Computed values

compound	space group	case	functional	remark	core-level Mg 2p binding-energy shift (relative to Mg on C's site at charge -2) [eV]	initial-state part of the Mg 2p shift (relative to Mg on C's site at charge -2) [eV]	final-state (screening) part of the Mg 2p shift (relative to Mg on C's site at charge -2) [eV]
C	Fd-3m	As on C's site next to Mg on C's site, charge -1, atom: Mg with 9 C at 1.82 to 2.25 Å and 1 As at 2.16 Å, part of the defect	r²SCAN ΔSCF	such values missed their lab check, which had only other elements; one k-point can split like atoms by about 0.3 eV; the frozen core may make Mg's shifts 10 to 20% too large	2.64	2.58	0.06